Simulation summary

| crystal | space group | functional | enthalpy of formation [eV per atom] |
|---|---|---|---|
| Ag$_4$Ni$_2$(TeO$_6$)(TeO$_3$) | Cm, no. 8 | r²SCAN+U | -0.87 |